Simulation summary

TaNF₂(ads) on nitrogen-terminated ε-TaN(101̄1)
functional: rev-vdW-DF2
d(Ta_ads–N_surf), shortest: 2.00 Å
shortest adsorbate-surface Ta-Ta bond length: 2.75 Å
d(F_ads–Ta_surf), shortest: 2.14 Å
d(N_ads–Ta_surf), shortest: 2.08 Å
longest Ta-F bond length in the adsorbate: 2.10 Å
r(Ta–N) within the adsorbate: 1.97 Å